Q: What does r2SCAN+rVV10 give for tetragonal (P42/nmc) ZrO<sub>2</sub> co-doped with 3.12 at.% Ca and 3.12 at.% Mo (cation basis) (no applied stress, one SQS realization with cell contents Zr<sub>30</sub>CaMoO<sub>64</sub>)?
A: The average transverse effective charge Z*<sub>T</sub> of Ca is 2.53 e, the average transverse effective charge Z*<sub>T</sub> of Zr is 5.46 e, the average transverse effective charge Z*<sub>T</sub> of Mo is 5.74 e and the average transverse effective charge Z*<sub>T</sub> of O is -2.69 e.